Calculated properties

CdScAlS2Te2 (C2) was studied in DFT (r2SCAN), where its crystallographic density Dx equals 3.975 g cm⁻³, its mean nearest-neighbour distance equals 2.436 Å, its lattice parameter along the a axis equals 8.625 Å, its b-axis lattice constant equals 10.95 Å, its c-axis lattice parameter equals 6.119 Å and its cell angle beta (conventional cell) equals 133.3 degrees.
Within DFT-PBEsol, MgLiAsO4 (I-4, No. 82) is found to have a crystallographic density Dx of 3.063 g cm⁻³, a mean nearest-neighbour distance of 1.793 Å, a lattice parameter along the a axis of 4.895 Å, a c-axis lattice parameter of 7.700 Å and an average Li-site bond length (4 nearest neighbors) of 2.022 Å.
Within DFT (r2SCAN), Cr6InSi (Pm-3) (+1% biaxial strain in the (001) plane) is found to have a crystallographic density Dx of 7.462 g cm⁻³, a mean nearest-neighbour distance of 2.132 Å, a shortest Si–neighbor distance in the first coordination shell of 2.514 Å, a longest center-to-vertex distance in the Si coordination polyhedron of 2.543 Å and a relative change in the (001) interplanar spacing of -0.617 %.
Within DFT (r2SCAN), Cs2N3I (P4/mbm, No. 127) is found to have a crystallographic density Dx of 3.938 g cm⁻³, a mean nearest-neighbour distance of 2.348 Å, a lattice parameter along the a axis of 6.561 Å, a c-axis lattice parameter of 8.516 Å and an average I-site bond length (18 nearest neighbors) of 4.248 Å.
C3H3N7S3 (P-1) was studied in r²SCAN+D3(BJ), where its crystallographic density Dx equals 1.790 g cm⁻³, its mean nearest-neighbour distance equals 1.298 Å, its lattice parameter along the a axis equals 5.113 Å, its b-axis lattice constant equals 9.353 Å, its c-axis lattice parameter equals 10.05 Å and its average S-site bond length (first coordination sphere) equals 1.705 Å.
Within DFT (r2SCAN), W2V5 (I4/mmm, No. 139) is found to have a crystallographic density Dx of 10.48 g cm⁻³, a mean nearest-neighbour distance of 2.622 Å, a lattice parameter along the a axis of 3.062 Å, a c-axis lattice parameter of 21.05 Å and an average V-site bond length (first coordination sphere) of 2.720 Å.
C5FeS5 (C2/c, No. 15) was studied in r²SCAN+rVV10, where its crystallographic density Dx equals 1.858 g cm⁻³, its mean nearest-neighbour distance equals 1.564 Å, its lattice parameter along the a axis equals 13.31 Å, its b-axis lattice constant equals 7.454 Å, its c-axis lattice parameter equals 10.69 Å and its cell angle beta (conventional cell) equals 111.5 degrees.
Within hybrid DFT (HSE06), B1 yttrium nitride (ε_biax = -0.8% in the (110) plane) is found to have a crystallographic density Dx of 5.964 g cm⁻³, a mean nearest-neighbour distance of 2.419 Å, a shortest Y–neighbor distance in the first coordination shell of 2.419 Å, a longest center-to-vertex distance in the Y coordination polyhedron of 2.434 Å and a relative change in the (110) interplanar spacing of 0.394 %. In the lab, unstrained YN (Fm-3m) shows a density of 5.89 g/cm³ (X-ray density).
ZrTaSe2 (P63/mmc, No. 194) was studied in DFT (r2SCAN), where its crystallographic density Dx equals 8.188 g cm⁻³, its mean nearest-neighbour distance equals 2.619 Å, its lattice parameter along the a axis equals 3.376 Å, its c-axis lattice parameter equals 17.67 Å and its average Zr-site bond length (2 nearest neighbors) equals 2.718 Å.
Within DFT (r2SCAN), Sn3Ag3Cu4 (P3m1, No. 156) is found to have a crystallographic density Dx of 8.281 g cm⁻³, a mean nearest-neighbour distance of 2.561 Å, a lattice parameter along the a axis of 4.191 Å, a c-axis lattice parameter of 12.31 Å and an average Ag-site bond length (10 nearest neighbors) of 2.910 Å.
2H-tantalum ditelluride was studied in r²SCAN+D3(BJ), where its crystallographic density Dx equals 8.811 g cm⁻³, its mean nearest-neighbour distance equals 2.792 Å, its lattice parameter along the a axis equals 3.679 Å, its c-axis lattice parameter equals 14.03 Å and its shortest interatomic distance involving Ta equals 2.792 Å. Experimentally, TaTe2 (phase not stated) has a density of 9.4 g/cm³ (monoclinic).
Within DFT-PBEsol, ZnCo3Mn5Ti3 (P3m1, No. 156) is found to have a crystallographic density Dx of 7.700 g cm⁻³, a mean nearest-neighbour distance of 2.412 Å, a lattice parameter along the a axis of 4.664 Å, a c-axis lattice parameter of 7.561 Å and an average Ti-site bond length (16 nearest neighbors) of 2.756 Å.
BiLaMg2O6 (R3, No. 146) (R3-type order, 50% pairs of dissimilar atoms) was studied in hybrid DFT (HSE06), where its crystallographic density Dx equals 6.420 g cm⁻³, its mean nearest-neighbour distance equals 2.099 Å, its lattice parameter along the a axis equals 5.515 Å and its c-axis lattice parameter equals 29.02 Å.
Ni2FeHf3 (P4/mmm, No. 123) was studied in DFT-PBEsol, where its crystallographic density Dx equals 12.91 g cm⁻³, its mean nearest-neighbour distance equals 2.690 Å, its lattice parameter along the a axis equals 3.095 Å, its c-axis lattice parameter equals 9.519 Å and its average Ni-site bond length (8 nearest neighbors) equals 2.712 Å.
Within hybrid DFT (HSE06), Pb2SrTe3 (P-3m1, No. 164) is found to have a crystallographic density Dx of 6.848 g cm⁻³, a mean nearest-neighbour distance of 3.285 Å, a lattice parameter along the a axis of 4.655 Å, a c-axis lattice parameter of 11.43 Å and an average Pb-site bond length (6 nearest neighbors) of 3.276 Å.
Within DFT (r2SCAN), ordered Ge0.2Sn0.8S0.4Te0.6 (I4/mmm, No. 139) is found to have a crystallographic density Dx of 5.848 g cm⁻³, a mean nearest-neighbour distance of 2.967 Å, a lattice parameter along the a axis of 4.303 Å, a c-axis lattice parameter of 30.50 Å and an average Ge-site bond length (6 nearest neighbors) of 2.992 Å.